Calculated properties

r2SCAN-D4//ωB97X-D3(BJ) run on gaseous TaCl3(OiPr), name: trichloro(isopropoxo)tantalum (remark: not checked against measurements) finished: vertical ionization energy = 6.95 eV, adiabatic ionisation potential (AIP) = 6.14 eV, vertical electron affinity EA_v = 0.67 eV, electron affinity E(optimized neutral) − E(optimized anion) = 1.36 eV, vertical detachment energy of the anion = 2.16 eV